Calculated properties

## bromellite (BeO), F-on-O substitution next to an O vacancy (F_O–V_O), charge -1, atom: O with 3 Be at 1.57 to 1.58 Å, 2.6 Å from the defect
PBEsol ΔSCF on r²SCAN geometries results
remark: such values missed their lab check
core-level O 1s binding-energy shift (relative to the perfect crystal): -1.67 eV

## a-Al2O3/a-InGa3Zn2O8 stack, O atom (bonded to 3 Al at 1.80 to 2.01 Å; 5.1 Å from the defect's centre; 3.2 Å into the amorphous Al2O3 from the interface) at an O vacancy (charge +2; 1.2 Å into the amorphous Al2O3 from the interface) in a stack
PBEsol ΔSCF on HSE06 geometries results
remark: atoms' shifts narrowly missed their lab check; one small model of the interface; includes a wider rearrangement of the stack; atoms move off their sites
core-level O 1s binding-energy shift (relative to the mean line inside the amorphous Al2O3 without the defect): 0.40 eV
initial-state part of the O 1s shift (relative to the mean line inside the amorphous Al2O3 without the defect): 0.67 eV
final-state (screening) part of the O 1s shift (relative to the mean line inside the amorphous Al2O3 without the defect): -0.27 eV

## amorphous In2O3, O atom (of a hydroxyl; neighbours In at 2.19 Å (which has 6 O), In at 2.32 Å (6 O), In at 2.43 Å (7 O); H at 0.976 Å; 0.98 Å from the defect) at interstitial H (charge +1; as a hydroxyl; nearest metals In at 2.4 Å, In at 2.7 Å, In at 2.7 Å, In at 2.8 Å and In at 2.8 Å)
r²SCAN ΔSCF results
remark: a learned potential made the glass; without the cell's charged background, about 0.2 eV higher per unit of positive charge
core-level O 1s binding-energy shift (relative to its element's mean in the defect-free film): 1.38 eV

## amine-functionalized monoclinic HfO2(001) bearing 3.8 bridging NH2 and 3.8 bridging OH groups per square nanometer, O atom (bonded to N and Hf of the surface) of adsorbed atomic O, at a coverage of 0.95/nm²
r²SCAN ΔSCF on r²SCAN+rVV10 geometries results
remark: not checked against measurements; the surface is metastable, as it has a lower form; at best metastable, as a reacted form is lower; a bond of the surface opens
core-level O 1s binding-energy shift (relative to O bonded to 2 H in gaseous H2O): -4.19 eV
initial-state part of the O 1s shift (relative to O bonded to 2 H in gaseous H2O): -0.82 eV
final-state (screening) part of the O 1s shift (relative to O bonded to 2 H in gaseous H2O): -3.37 eV

## amorphous indium zinc oxide with an atomic In:Zn ratio of 2:1, O atom (neighbours Zn at 2.02 Å (which has 4 O), In at 2.17 Å (5 O), In at 2.20 Å (5 O), In at 2.43 Å (6 O)), quenched, defect-free, sample ID 4
HSE06 ΔSCF on r²SCAN geometries results
remark: not checked against measurements; a learned potential made the glass
core-level O 1s binding-energy shift (relative to its element's mean in the defect-free film): -0.36 eV

## amorphous Al2O3 on bixbyite In2O3(001), O atom (bonded to 1 Al at 1.74 Å and 2 In at 2.08 to 2.20 Å; 3.1 Å from the defect's centre; 0.1 Å into the bixbyite In2O3 from the interface) at an O vacancy with added F (charge +1; 1.4 Å into the amorphous Al2O3 from the interface) in a stack
PBEsol ΔSCF on HSE06 geometries results
remark: atoms' shifts narrowly missed their lab check; one small model of the interface
core-level O 1s binding-energy shift (relative to the same atom without the defect): 0.67 eV
initial-state part of the O 1s shift (relative to the same atom without the defect): 0.63 eV
final-state (screening) part of the O 1s shift (relative to the same atom without the defect): 0.04 eV

## clean (0001) surface of hexagonal La2O3, surface O atom (bonded to 4 La; 0.9 Å below the adsorbate-free surface's top heavy atom; one of 3 alike) beside reacted hexafluorobutadiene (split into 3 × F (on La) and C4F3 (on La and O)), at a coverage of 0.83/nm²
PBEsol ΔSCF on r²SCAN+rVV10 geometries results
remark: its lab check passed, but had no case like this; the substrate's O line converged slowly; other products may be lower; a little less sure, as it converged slowly
core-level O 1s binding-energy shift (relative to the substrate's own line): 0.06 eV

## amorphous In-Ga-Zn oxide (In:Ga:Zn = 3:2:1), O atom (of a hydroxyl; neighbours Ga at 1.89 Å (which has 4 O), In at 2.22 Å (6 O); H at 0.970 Å; 0.97 Å from the defect) at an O vacancy holding two H (charge +2; as one H on metal and a hydroxyl; the missing O was bonded to 1 In, 1 Ga and 1 Zn; nearest metals Zn at 1.9 Å, Ga at 1.9 Å, In at 2.3 Å, Ga at 3.3 Å and In at 3.7 Å)
LAK ΔSCF on r²SCAN geometries results
remark: a learned potential made the glass; without the cell's charged background, about 0.2 eV higher per unit of positive charge
core-level O 1s binding-energy shift (relative to its element's mean in the defect-free film): 2.09 eV

## amorphous indium gallium oxide with an atomic In:Ga ratio of 2:1, O atom (neighbours In at 2.02 Å (which has 4 O), In at 2.09 Å (5 O), In at 2.12 Å (4 O); 3.28 Å from the defect) at interstitial H (charge -1; as H on metal; nearest metals In at 1.8 Å, In at 2.0 Å, Ga at 2.7 Å, In at 3.5 Å and In at 3.6 Å)
r²SCAN ΔSCF results
remark: not checked against measurements; a learned potential made the glass; usually not the lowest form at this charge; includes a lasting rearrangement of the glass; without the cell's charged background, about 0.2 eV higher per unit of positive charge
core-level O 1s binding-energy shift (relative to its element's mean in the defect-free film): 0.52 eV

## amorphous HfO2 on amorphous Al2O3, O atom (bonded to 3 Hf at 2.04 to 2.26 Å; 4.1 Å from the defect's centre; 4.2 Å into the amorphous HfO2 from the interface) at an O vacancy (charge +2; 0.5 Å into the amorphous HfO2 from the interface) in a stack
HSE06 ΔSCF results
remark: atoms' shifts narrowly missed their lab check; one small model of the interface; includes a wider rearrangement of the stack; atoms move off their sites
core-level O 1s binding-energy shift (relative to the mean line inside the amorphous HfO2 without the defect): 0.64 eV

## amorphous HfO2 on amorphous SiO2, O atom (bonded to 3 Hf at 2.06 to 2.12 Å; 3.6 Å from the defect's centre; 2.0 Å into the amorphous HfO2 from the interface) at an O vacancy with added H (charge +1; at the interface) in a stack
HSE06 ΔSCF results
remark: atoms' shifts narrowly missed their lab check; one small model of the interface
core-level O 1s binding-energy shift (relative to the same atom without the defect): 0.21 eV

## monoclinic ZrO2(010) between TiN(001) electrodes, O atom (bonded to 2 Zr at 1.92 to 2.07 Å and 1 Ti at 2.07 Å; 3.3 Å from the defect's centre; 2.0 Å into the monoclinic ZrO2(010) from the electrode's outer plane) at Cl on O's site (2.3 Å into the monoclinic ZrO2(010) from the electrode's outer plane) in a stack
r²SCAN ΔSCF results
remark: atoms' shifts narrowly missed their lab check; one small model of the interface; the stack has a lower, rebuilt form; includes a wider rearrangement of the stack; the stack's own moments are left out
core-level O 1s binding-energy shift (relative to the same atom without the defect): 0.65 eV

## amorphous indium gallium oxide with an atomic In:Ga ratio of 1:2, hydroxyl's O at an O vacancy holding two H (charge +2)
HSE06 ΔSCF on r²SCAN geometries results
remark: a learned potential made the glass; without the cell's charged background, about 0.2 eV higher per unit of positive charge; some sites aren't minima in HSE06; some sites include a lasting rearrangement of the glass
core-level O 1s binding-energy shift (relative to its element's mean in the defect-free film, mean over 8 sites): 1.26 eV
core-level O 1s binding-energy shift (relative to its element's mean in the defect-free film, lowest of 8 sites): 0.67 eV
core-level O 1s binding-energy shift (relative to its element's mean in the defect-free film, highest of 8 sites): 1.97 eV

## a-In–Ga–Zn–O with cation ratio In:Ga:Zn = 5:1:6, O atom (of a hydroxyl; neighbours In at 2.19 Å (which has 5 O), In at 2.19 Å (6 O), In at 2.25 Å (5 O); H at 0.969 Å; 0.97 Å from the defect) at interstitial H (charge +1; as a hydroxyl; nearest metals In at 2.5 Å, In at 2.6 Å, In at 2.7 Å, Ga at 2.7 Å and Zn at 3.0 Å)
LAK ΔSCF on r²SCAN geometries results
remark: a learned potential made the glass; without the cell's charged background, about 0.2 eV higher per unit of positive charge
core-level O 1s binding-energy shift (relative to its element's mean in the defect-free film): 2.26 eV

## Si4O5N2/Si(001), O atom (bonded to 2 Si at 1.60 to 1.72 Å with an angle of 149°; 2.4 Å from the defect's centre; 0.2 Å into the Si from the interface) at interstitial H (charge -1; 0.1 Å into the amorphous Si4O5N2 from the interface) in a stack
r²SCAN ΔSCF on HSE06 geometries results
remark: atoms' shifts narrowly missed their lab check; one small model of the interface
core-level O 1s binding-energy shift (relative to the same atom without the defect): -0.77 eV

## amorphous indium zinc oxide with an atomic In:Zn ratio of 5:1, O atom (neighbours In at 2.05 Å (which has 5 O), In at 2.08 Å (5 O), In at 2.09 Å (5 O)), quenched, defect-free, sample ID 4
r²SCAN ΔSCF results
remark: not checked against measurements; a learned potential made the glass
core-level O 1s binding-energy shift (relative to its element's mean in the defect-free film): 0.24 eV

## a-Al2O3/a-In3GaZn2O8 stack, O atom (bonded to 1 Ga at 1.84 Å and 2 In at 2.15 to 2.18 Å; 5.1 Å from the defect's centre; 1.3 Å into the amorphous In3GaZn2O8 from the interface) at an O vacancy (charge 0; 1.1 Å into the amorphous In3GaZn2O8 from the interface) in a stack
r²SCAN ΔSCF on HSE06 geometries results
remark: atoms' shifts narrowly missed their lab check; one small model of the interface; includes a wider rearrangement of the stack; atoms move off their sites
core-level O 1s binding-energy shift (relative to the same atom without the defect): -0.04 eV

## amorphous gallium zinc oxide with an atomic Ga:Zn ratio of 1:5, O atom (neighbours Zn at 1.92 Å (which has 4 O), Zn at 1.96 Å (4 O), Zn at 1.96 Å (4 O), Zn at 2.00 Å (4 O)), quenched, defect-free, sample ID 7
HSE06 ΔSCF on r²SCAN geometries results
remark: not checked against measurements; a learned potential made the glass
core-level O 1s binding-energy shift (relative to its element's mean in the defect-free film): 0.13 eV

## SiO2 on polar GaN surfaces, O atom (bonded to 1 Si at 1.60 Å and 1 Ga at 1.80 Å with an angle of 119°; 5.8 Å from the defect's centre; 1.1 Å into the amorphous SiO2 from the interface at the Ga face (0001) of GaN) at an O vacancy with added H (charge +1; 0.9 Å into the amorphous SiO2 from the interface at the Ga face (0001) of GaN) in a stack
r²SCAN ΔSCF on HSE06 geometries results
remark: atoms' shifts narrowly missed their lab check; one small model of the interface
core-level O 1s binding-energy shift (relative to the mean line inside the amorphous SiO2 without the defect): -1.21 eV

## orthorhombic Hf0.5Zr0.5O2(100) on amorphous SiO2, O atom (bonded to 1 Si at 1.63 Å, 1 Hf at 2.08 Å and 1 Zr at 2.34 Å; 3.2 Å from the defect's centre; at the interface) at an O vacancy with added F (charge 0; spin moment 1 μB; 0.7 Å into the orthorhombic Hf0.5Zr0.5O2 from the interface) in a stack
PBEsol ΔSCF on HSE06 geometries results
remark: atoms' shifts narrowly missed their lab check; one small model of the interface; the alloy is an ordered stand-in; the mean of any spin-split line
core-level O 1s binding-energy shift (relative to the mean line inside the orthorhombic Hf0.5Zr0.5O2 without the defect): 0.47 eV

## β-Si3N4(0001) with 6.0 NH2 and 6.0 NH per nm², O atom (bonded to C and Hf; one of 4 alike) of intact adsorbed Hf(OEt)4, coverage 0.67 per nm²
HSE06 ΔSCF on r²SCAN+rVV10 geometries results
remark: not checked against measurements
core-level O 1s binding-energy shift (relative to O bonded to C and Hf in gaseous Hf(OEt)4, a mean over 4 such atoms): -1.47 eV

## a-In–Ga–Zn–O with cation ratio In:Ga:Zn = 5:1:3, O atom (neighbours Ga at 1.83 Å (which has 4 O), In at 2.08 Å (6 O), In at 2.14 Å (5 O), In at 2.34 Å (6 O); 2.61 Å from the defect) at interstitial H (charge -1; as H on metal; nearest metals In at 2.0 Å, In at 2.0 Å, Zn at 2.6 Å, Zn at 3.0 Å and Ga at 3.2 Å)
r²SCAN ΔSCF results
remark: not checked against measurements; a learned potential made the glass; usually not the lowest form at this charge; without the cell's charged background, about 0.2 eV higher per unit of positive charge
core-level O 1s binding-energy shift (relative to its element's mean in the defect-free film): 0.13 eV

## a-Al2O3/a-InGaZnO4 stack, O atom (bonded to 3 Al at 1.74 to 1.90 Å; 2.5 Å from the defect's centre; 5.1 Å into the amorphous Al2O3 from the interface) at an O vacancy (charge 0; 5.1 Å into the amorphous Al2O3 from the interface) in a stack
PBEsol ΔSCF on HSE06 geometries results
remark: atoms' shifts narrowly missed their lab check; one small model of the interface
core-level O 1s binding-energy shift (relative to the mean line inside the amorphous Al2O3 without the defect): -0.54 eV
initial-state part of the O 1s shift (relative to the mean line inside the amorphous Al2O3 without the defect): -0.28 eV
final-state (screening) part of the O 1s shift (relative to the mean line inside the amorphous Al2O3 without the defect): -0.26 eV

## hydroxylated α-Al2O3(0001), with 15.3 bridging OH per nm², O atom (in a molecule with no bond to the surface; bonded to C; one of 2 alike) of intact adsorbed CoCp(CO)2, coverage 0.73 per nm²
r²SCAN ΔSCF on r²SCAN+rVV10 geometries results
remark: not checked against measurements
core-level O 1s binding-energy shift (relative to O bonded to C in gaseous CoCp(CO)2): -0.70 eV
initial-state part of the O 1s shift (relative to O bonded to C in gaseous CoCp(CO)2): 0.11 eV
final-state (screening) part of the O 1s shift (relative to O bonded to C in gaseous CoCp(CO)2): -0.81 eV

## bilayer model 2 of a-SiO2 on top of a-InGaZnO4, O atom (bonded to 1 Ga at 1.82 Å, 1 Zn at 1.98 Å and 1 In at 2.05 Å; 2.1 Å from the defect's centre; 1.8 Å into the amorphous InGaZnO4 from the interface) at a Ga vacancy with added H (charge -2; 1.1 Å into the amorphous InGaZnO4 from the interface) in a stack
PBEsol ΔSCF on HSE06 geometries results
remark: atoms' shifts narrowly missed their lab check; one small model of the interface; includes a wider rearrangement of the stack; atoms move off their sites
core-level O 1s binding-energy shift (relative to the same atom without the defect): -1.44 eV
initial-state part of the O 1s shift (relative to the same atom without the defect): -1.50 eV
final-state (screening) part of the O 1s shift (relative to the same atom without the defect): 0.06 eV

## model 4 of the SiO2/Si(001) interface, O atom (bonded to 2 Si at 1.63 to 1.64 Å with an angle of 130°; 2.0 Å from the defect's centre; 2.4 Å into the amorphous SiO2 from the interface) at a Si dangling bond (backed by three O) with added F (charge 0; 4.0 Å into the amorphous SiO2 from the interface) in a stack
PBEsol ΔSCF on HSE06 geometries results
remark: atoms' shifts narrowly missed their lab check; one small model of the interface
core-level O 1s binding-energy shift (relative to the same atom without the defect): 0.28 eV
initial-state part of the O 1s shift (relative to the same atom without the defect): 0.18 eV
final-state (screening) part of the O 1s shift (relative to the same atom without the defect): 0.10 eV

## amorphous In-Zn oxide (In:Zn = 1:1), O atom (of a hydroxyl; neighbours Zn at 2.03 Å (which has 5 O), In at 2.27 Å (6 O), In at 2.36 Å (5 O); H at 0.984 Å; 0.98 Å from the defect) at interstitial H (charge +1; as a hydroxyl; nearest metals Zn at 2.5 Å, Zn at 2.6 Å, Zn at 2.6 Å, In at 2.6 Å and In at 2.8 Å)
r²SCAN ΔSCF results
remark: a learned potential made the glass; without the cell's charged background, about 0.2 eV higher per unit of positive charge
core-level O 1s binding-energy shift (relative to its element's mean in the defect-free film): 1.20 eV

## baddeleyite (ZrO2), N-on-O substitution next to a Ti-on-Zr substitution (N_O–Ti_Zr), charge +3, on the O site with 3 Zr at 2.05 to 2.16 Å, atom: O with 1 N at 1.46 Å, 1 Ti at 1.98 Å and 2 Zr at 2.43 to 2.75 Å, 1.5 Å from the defect
HSE06 ΔSCF on r²SCAN geometries results
remark: such values missed their lab check
core-level O 1s binding-energy shift (relative to the same site in the perfect crystal): 3.00 eV
core-level O 1s binding-energy shift (relative to the mean over O's sites in the perfect crystal): 2.75 eV

## a-HfO2/a-InGa3Zn2O8 stack, O atom (bonded to 1 Ga at 1.90 Å and 2 Hf at 2.01 to 2.05 Å; 0.7 Å into the amorphous HfO2 from the interface) in a stack
PBEsol ΔSCF on HSE06 geometries results
remark: atoms' shifts narrowly missed their lab check; one small model of the interface
core-level O 1s binding-energy shift (relative to the mean line inside the amorphous HfO2): 0.85 eV
initial-state part of the O 1s shift (relative to the mean line inside the amorphous HfO2): 0.65 eV
final-state (screening) part of the O 1s shift (relative to the mean line inside the amorphous HfO2): 0.20 eV

## bare (111)-oriented copper surface, O atom (bonded to C; one of 3 alike) of intact adsorbed Co(CO)3(NO), at a coverage of 1.14/nm²
RPBE ΔSCF on r²SCAN+rVV10 geometries results
remark: not checked against measurements
core-level O 1s binding-energy shift (relative to O bonded to C in gaseous Co(CO)3(NO), after adding the adsorbate-free surface's work function): -2.94 eV

## a-In–Ga–Zn–O with cation ratio In:Ga:Zn = 1:4:1, O atom (neighbours Ga at 1.85 Å (which has 4 O), Ga at 1.87 Å (4 O), In at 2.28 Å (6 O); 2.49 Å from the defect) at an O vacancy (charge 0; the missing O was bonded to 2 Ga and 1 Zn; nearest metals Ga at 1.6 Å, Zn at 1.7 Å, Ga at 2.2 Å, Ga at 2.6 Å and In at 3.3 Å)
LAK ΔSCF on r²SCAN geometries results
remark: not checked against measurements; a learned potential made the glass
core-level O 1s binding-energy shift (relative to its element's mean in the defect-free film): -0.19 eV

## Si0.5Ge0.5(100) with all dimers as OH–Si–Ge–H, alternating in orientation along the row, O atom (in CO; bonded to C) of reacted CO (inserted into a surface Ge-Si bond), at a coverage of 0.82/nm²
r²SCAN ΔSCF on r²SCAN+rVV10 geometries results
remark: not checked against measurements; one random arrangement of the alloy; other products may be lower; less sure, as electrons probably drifted into a level that the hole pulls down
core-level O 1s binding-energy shift (relative to O bonded to C in gaseous CO): -7.26 eV
final-state (screening) part of the O 1s shift (relative to O bonded to C in gaseous CO): -4.89 eV